CdTl2GeTe4 in I-42m, No. 121 was studied in r2SCAN+rVV10, where its formation energy per atom equals -0.3 eV per atom.
Ga4GeSi3O14 in P1 (no spin) was studied in r²SCAN, where its formation energy per atom equals -2.4 eV per atom.
In experiments on Nb2CaO6 (Pbcn), the formation enthalpy is -2675.2 kJ/mol (298 K). Nb2CaO6 in Pnma, No. 62 was studied in r²SCAN, where its formation energy per atom equals -3.1 eV per atom.
ThSiTe in I4/mmm, No. 139 was studied in r²SCAN, where its formation energy per atom equals -1.0 eV per atom.